Calculated properties

α-cristobalite SiO2(101) with 4.9 NH2 per nm², loss peak (mostly the scissor of NH2 bonded to Si) in the infrared difference spectrum (after less before, reacting groups only, field normal to the surface, 20 cm-1 line width) of the step N-H* + SiMe3(NMe2) → N-SiMe3* + HNMe2, 1.6 nm² cell; r2SCAN+rVV10 (remark: not checked against measurements; one of several forms of this termination; the product may have lower forms); infrared intensity lost (per cell, as that of one line of the same height) 35 km/mol